Calculated properties

C5H7N3O3 (space group P21/c) / r2SCAN+rVV10 / electron effective mass for density of states calculations 11 m_0 / conduction-band effective DOS at 300 K 8.9e+20 cm⁻³ / energy distance from the lowest conduction band to the next 0.00 eV / mh* 7.7 m_0 / mdh* 6.8 m_0 / Nv at 300 K 4.4e+20 cm⁻³
Cs7Fe4S8 (space group #9) / r2SCAN+rVV10 / electron effective mass for density of states calculations 13 m_0 / conduction-band effective DOS at 300 K 1.1e+21 cm⁻³ / energy of the next same-spin conduction band above the lowest conduction band 0.00 eV / spin splitting between the conduction band edges 0.51 eV / mdh* 13 m_0 / Nv at 300 K 1.2e+21 cm⁻³
Eu2B5O9Cl (space group Pnn2) / DFT (r2SCAN) / electron effective mass for density of states calculations 0.39 m_0 / conduction-band effective DOS at 300 K 6.1e+18 cm⁻³ / energy of the next same-spin conduction band above the lowest conduction band 0.48 eV / spin splitting between the conduction band edges 0.30 eV / mdh* 35 m_0 / Nv at 300 K 5.3e+21 cm⁻³
BaCaMnF7 (space group P21/c) / r2SCAN+U / electron effective mass for density of states calculations 19 m_0 / conduction-band effective DOS at 300 K 2e+21 cm⁻³ / energy of the next same-spin conduction band above the lowest conduction band 0.00 eV / mh* 31 m_0 / mdh* 18 m_0 / Nv at 300 K 1.9e+21 cm⁻³
Hg3BrF (space group #44) / r2SCAN+rVV10 / electron effective mass for density of states calculations 0.39 m_0 / conduction-band effective DOS at 300 K 6.2e+18 cm⁻³ / energy distance from the lowest conduction band to the next 1.94 eV / mh* 0.36 m_0 / mdh* 1.6 m_0 / Nv at 300 K 5e+19 cm⁻³
Rb2CuF6 (space group #139) / DFT (r2SCAN) / electron effective mass for density of states calculations 5.8 m_0 / conduction-band effective DOS at 300 K 3.5e+20 cm⁻³ / energy of the next same-spin conduction band above the lowest conduction band 0.52 eV / mdh* 28 m_0 / Nv at 300 K 3.7e+21 cm⁻³ / energy offset ΔE to the next same-spin valence band 0.72 eV
CuNpF6 (space group #2) / DFT (r2SCAN) / electron effective mass for density of states calculations 6.0 m_0 / conduction-band effective DOS at 300 K 3.7e+20 cm⁻³ / energy of the next same-spin conduction band above the lowest conduction band 1.01 eV / spin splitting between the conduction band edges 1.35 eV / mh* 6.4 m_0 / mdh* 4.6 m_0
sodium hydride (space group #221) / DFT (r2SCAN) / electron effective mass for density of states calculations 1.2 m_0 / conduction-band effective DOS at 300 K 3.4e+19 cm⁻³ / mh* 0.66 m_0 / mdh* 0.65 m_0 / Nv at 300 K 1.3e+19 cm⁻³